Computed values

We ran r2SCAN on a Pb substitutional on In (Pb_{In}) in InAlP₂ (space group P-4m2) and found that its distance from the Pb atom to its nearest neighbour, P (charge -1) is 2.76 Å and its displacement of the Pb atom from the lattice site (charge -1) is 0.02 Å.